We ran DFT-PBE on TaNbC2 [R-3m] and found that its near-Fermi-level density of states (DOS, window half-width ≈ 0.2 eV) is 0.341 states/eV per atom and its mean Fermi velocity ⟨vF⟩ is 7.489 10⁵ m/s.
When Mn2FeCo [Pmm2] (-2% [001] uniaxial strain) is calculated with DFT (LDA) (remark: doubtful), the near-Fermi-level density of states (DOS, window half-width ≈ 0.2 eV) is 1.171 states/eV per atom and the mean Fermi velocity ⟨vF⟩ is 2.717 10⁵ m/s.
When CoNiSi2 [Pmm2] (-1.5% [001] uniaxial strain) is calculated with WC, the near-Fermi-level density of states (DOS, window half-width ≈ 0.2 eV) is 0.388 states/eV per atom, the mean Fermi velocity ⟨vF⟩ is 3.808 10⁵ m/s, the spin polarization near EF is -24.29 % and the largest local spin magnetic moment μ_spin is 0.298 μ_B.
When InGaNAs [R3m] is calculated with PBE+D3(BJ), the near-Fermi-level density of states (DOS, window half-width ≈ 0.2 eV) is 0.300 states/eV per atom.
When SnCuO2 [P4mm] is calculated with LDA+U, the near-Fermi-level density of states (DOS, window half-width ≈ 0.2 eV) is 0.413 states/eV per atom and the mean Fermi velocity ⟨vF⟩ is 3.384 10⁵ m/s.
When Ta2Co [I4/mcm] (biaxially strained by +2% in the (001) plane) is calculated with PW91, the near-Fermi-level density of states (DOS, window half-width ≈ 0.2 eV) is 0.921 states/eV per atom.
When Mn3WP2As2 [Pm] (biaxially strained by +2.4% in the (001) plane) is calculated with DFT-PBEsol, the near-Fermi-level density of states (DOS, window half-width ≈ 0.2 eV) is 0.500 states/eV per atom, the spin polarization near EF is -25.56 %, the largest local spin magnetic moment μ_spin is 2.048 μ_B, the strain energy per atom is 12.56 meV per atom and the mean in-plane stress σ∥ (positive = tensile) is 6.040 GPa.
We ran DFT-PBEsol on Li2AgHF2 [P-3m1] (biaxially strained by -3% in the (0001) plane) (remark: doubtful) and found that its near-Fermi-level density of states (DOS, window half-width ≈ 0.2 eV) is 0.087 states/eV per atom.